formula & symmetry & case & functional & remark & e²qQ/h for ¹⁷O [MHz] \\
\hline
α-quartz silicon dioxide & P3$_2$21 & Ag$_{\mathrm{Si}}$, charge -2, spin 1/2, about C2 symmetry, nucleus: O with 1 Si at 1.56 Å and 1 Ag at 1.99 Å, 1.99 Å from the atom with the most spin, mean of 2 alike & DD-PBE0 on HSE06 geometries & the sign means little, as η is near 1 & -3.43 \\
baddeleyite-type hafnia & - & (V$_{\mathrm{O}}$–V$_{\mathrm{Hf}}$) defect complex, charge -3, spin 1/2, on the O site with 3 Hf at a mean 2.08 Å, about C1 symmetry, nucleus: O with 4 Hf at 2.10 to 2.27 Å, 2.1 Å from the atom with the most spin & r2SCAN on HSE06 geometries & the sign means little, as η is near 1 & -0.86 \\